First-principles data

tungsten molybdenum nitride (WMo3N2) [#12] was studied in GGA-PBEsol, where its average DOS within approximately ±0.4 eV of the Fermi level equals 0.565 states/eV per atom. Within LAK, tantalum vanadium selenide (TaVSe5) [#26] is found to have an average DOS within approximately ±0.4 eV of the Fermi level of 0.378 states/eV per atom, a DOS spin polarization near EF of 29.78 % and a maximum local spin moment of 1.536 μ_B. Ge2InGa3S8 [#21] was studied in GGA-PBEsol, where its average DOS within approximately ±0.4 eV of the Fermi level equals 0.247 states/eV per atom. the Ni-Mn compound NiMn [#123] (keeping the PtMn lattice) was studied in GGA-PBEsol (remark: doubtful: the run may have ended in a false, metastable or unconverged electronic or spin state), where its average DOS within approximately ±0.4 eV of the Fermi level equals 0.884 states/eV per atom and its maximum local spin moment equals 3.542 μ_B. In2B4N5P [#156] was studied in DFT-LDA, where its average DOS within approximately ±0.4 eV of the Fermi level equals 0.322 states/eV per atom. Within optB86b-vdW, manganese copper nitride (Mn3CuN) [#115] is found to have an average DOS within approximately ±0.4 eV of the Fermi level of 0.861 states/eV per atom and a maximum local spin moment of 2.433 μ_B. Measurements on Mn3CuN (tetragonal, P4/mmm) find an ordered moment of 2.85 μB (for Mn, Mn I and II sites, approximate). Within GGA-PBEsol, the Ti-Ta-W-Al compound Ti2TaWAl8 [#44] (+0.75% axial strain in the [100] direction) is found to have an average DOS within approximately ±0.4 eV of the Fermi level of 0.502 states/eV per atom, a strain energy of 0.414 meV/atom and a tension-positive uniaxial stress of 1.137 GPa. vanadium molybdenum sulfide (V2MoS6) [#136] (at p = 5 GPa) was studied in GGA-PBEsol, where its average DOS within approximately ±0.4 eV of the Fermi level equals 0.643 states/eV per atom. Within GGA-PBE, tungsten niobium oxide (W3NbO8) [#10] is found to have an average DOS within approximately ±0.4 eV of the Fermi level of 0.364 states/eV per atom. tantalum aluminum tin carbide (Ta6AlSnC4) [#187] was studied in PBEsol+SOC, where its average DOS within approximately ±0.4 eV of the Fermi level equals 0.348 states/eV per atom. Within GGA-PBEsol, Pt4GeSi3 [#36] (ε_biax = -0.5% in the (001) plane) is found to have an average DOS within approximately ±0.4 eV of the Fermi level of 0.251 states/eV per atom, a strain energy of 0.701 meV/atom and a direction-averaged in-plane stress σip (positive for tension) of -1.370 GPa. Cd3Ga2O5Cl2 [#139] was studied in PBE+D3(BJ) (remark: doubtful), where its average DOS within approximately ±0.4 eV of the Fermi level equals 0.049 states/eV per atom.